First-principles data

crystal	system	functional	remark	log10 of the net rate per site in s⁻¹, ignoring competing reactions (150 °C)	log10 of the net rate per site in s⁻¹, ignoring competing reactions (250 °C)	log10 of the net rate per site in s⁻¹, ignoring competing reactions (350 °C)
SiOCH model surface of methylated a-SiO2 (2.8 Si-CH3/nm², 1.4 OH/nm²)	reaction O-H* + RuCp2 → O-Ru(C5H5)* + CpH (RuCp2 = bis(cyclopentadienyl)ruthenium) at a full inhibitor layer of bis(dimethylamino)dimethylsilane (bound by SiMe2(NMe2)2 + H* → SiC4H12N* + C2H7N; 0.7 per nm²), 1.45 nm² cell, gas at 10 Pa	transition-state theory on rev-vdW-DF2//r²SCAN+rVV10	not checked against measurements; one patch of a glass that a learned potential made; the slab may have a lower form; with estimated vibrations	-25.9	-20.1	-16.2